La3Ni3Cu in Cmcm | r2SCAN | electric field gradient (EFG) Vzz at copper nuclei -6.73 ×10²¹ V/m² | EFG asymmetry parameter η at the Cu site 0.91 | absolute value of the nuclear quadrupole coupling constant of copper 35.8 MHz | highest ν_NQR(Cu) 20.2 MHz
La2N5Nb2 in C2/m | r2SCAN | electric field gradient (EFG) Vzz at lanthanum nuclei 18.8 ×10²¹ V/m² | EFG asymmetry parameter η at the La site 0.38 | absolute value of the nuclear quadrupole coupling constant of lanthanum 93.7 MHz | highest ν_NQR(La) 19.8 MHz | electric field gradient (EFG) Vzz at niobium nuclei 12.9 ×10²¹ V/m² | EFG asymmetry parameter η at the Nb site 0.36
Li5O6Tc in C2/m | r2SCAN | electric field gradient (EFG) Vzz at technetium nuclei -2.58 ×10²¹ V/m² | EFG asymmetry parameter η at the Tc site 0.27 | absolute value of the nuclear quadrupole coupling constant of technetium 8.03 MHz | highest ν_NQR(Tc) 1.33 MHz
Bi3Mg6Pd in P2_1/m | r2SCAN+rVV10 | electric field gradient (EFG) Vzz at palladium nuclei -4.58 ×10²¹ V/m² | EFG asymmetry parameter η at the Pd site 0.22 | absolute value of the nuclear quadrupole coupling constant of palladium 73.1 MHz | highest ν_NQR(Pd) 21.7 MHz